Calculated properties

Q: What does RPBE ΔSCF on r2SCAN+rVV10 geometries give for a C atom (bonded to H, C and N, and to Ru of the surface; one of 2 alike) of intact adsorbed 1,3-dimethylimidazol-2-ylidene on Ru(0001), with a quarter layer of O in hcp hollows (2×2) (coverage 0.99 per nm²) (remark: its lab check passed, but had no case like this; a bond of the surface opens)?
A: The C 1s XPS peak position on a Fermi-referenced binding-energy scale calibrated with one measured line is 285.46 eV.

Q: What does r2SCAN ΔSCF on r2SCAN+rVV10 geometries give for a C atom (bonded to 3 H and Al; one of 4 alike) of gaseous trimethylaluminium dimer (Al2Me6) (isolated, in vacuum) (remark: its lab check passed, but lacked some of these elements)?
A: The C 1s core ionization energy (vacuum-level reference, calibrated using one measured peak) is 289.20 eV, the C 1s XPS peak shift in binding energy, referenced to C with 4 bonded H neighbours in CH4 vapour is -1.64 eV, the C 1s binding-energy shift excluding final-state relaxation, relative to C coordinated to 4 H in gaseous CH4 is -0.64 eV and the C 1s BE shift due to final-state effects, referenced to C with 4 bonded H neighbors in CH4 vapor is -1.00 eV.

Task: estimate the PBEsol ΔSCF on r2SCAN+rVV10 geometries result for a C atom (in C8H8O2Ru; bonded to O and Ru; one of 2 alike) of the adsorbed product of the step Ru(chd)(CO)3 → Ru(chd)(CO)2* + CO (chd = 1,3-cyclohexadiene) on β-Si3N4(0001) with 6.0 NH2 and 6.0 NH per nm² (coverage 0.67 per nm²) (remark: its lab check passed, but had no case like this; the product may have lower forms).
Answer: C 1s BE (vs. E_vac of the adsorbate-free surface, one-point calibration to experiment) 290.55 eV

Q: What does r2SCAN ΔSCF on r2SCAN+rVV10 geometries give for a C atom (in C6H5CoO; bonded to O and Co, and to 3 Ir of the surface) of reacted CoCp(CO)2 (split into C6H5CoO (on Ir) and CO (on Ir)) on p(2×2)-O/Ir(111) (0.25 ML, fcc hollow) (0.98 nm⁻² coverage) (remark: its lab check passed, but had no case like this; other products may be lower)?
A: The C 1s XPS peak position on a Fermi-referenced binding-energy scale calibrated with one measured line is 285.60 eV.